Simulation summary

| formula | space group | expt. | theory | result |
|---|---|---|---|---|
| hexagonal BiTe2Tl | P63/mmc | - | r²SCAN | optical dielectric constant 20.83 |
| triclinic ordered Mg0.25Cd0.75SiP2 | P1 | - | HSEsol | optical dielectric constant 8.65; wavenumber of the lowest optical phonon at the Γ point 62 1/cm; max. Gamma-point phonon frequency (incl. LO/TO splitting) 538 1/cm |
| monoclinic O3W | P21/c | O3W (phase not stated): electronic permittivity 5 (298 K, evaporated film) | r2SCAN+U | optical dielectric constant 5.27; lowest optical phonon frequency 57 1/cm; max. Gamma-point phonon frequency (incl. LO/TO splitting) 1072 1/cm; maximum refractive index n over all polarization directions 2.41; maximum principal-axis Born charge Z* for W 9.87 e |
| Ge5Si3S16 | P1 | - | r²SCAN | optical dielectric constant 4.72 |
| RbTe2O6 | R-3m | - | r²SCAN | optical dielectric constant 5.48; wavenumber of the lowest optical phonon at the Γ point 42 1/cm; max. Gamma-point phonon frequency (incl. LO/TO splitting) 764 1/cm |
| orthorhombic O4SnTi | Cmm2 | - | r²SCAN | optical dielectric constant 5.06; wavenumber of the lowest optical phonon at the Γ point 133 1/cm; max. Gamma-point phonon frequency (incl. LO/TO splitting) 804 1/cm; lowest polar transverse optical phonon frequency ωTO 139 1/cm; zero-frequency birefringence 2.45 |
| tetragonal Ba2FO4RbTi | I4/mcm | - | r²SCAN | optical dielectric constant 3.31; wavenumber of the lowest optical phonon at the Γ point 57 1/cm; max. Gamma-point phonon frequency (incl. LO/TO splitting) 793 1/cm |
| triclinic Al3B2Li5Te10 | P1 | - | B3LYP | optical dielectric constant 5.13; wavenumber of the lowest optical phonon at the Γ point 32 1/cm; max. Gamma-point phonon frequency (incl. LO/TO splitting) 666 1/cm |